Calculated properties

compound & theory & remark & adatom–Ru bond length (shortest) at the most stable site [Å] & z$_{ad}$ − z$_{top}$(clean) at the lowest-energy site [Å] & Bader charge at the preferred adsorption site [e] & size of the adatom's Hirshfeld spin moment at its lowest-energy binding site [μB] \\
\hline
isolated W atom on Ru(0001) precovered with 1/4 monolayer of Cl & r2SCAN+rVV10 & the adatom is metastable, as it's lower once it enters or rearranges the surface; the slab's magnetism may be an artefact; the added element's arrangement is assumed & 2.29 & -0.08 & 1.16 & 0.00 \\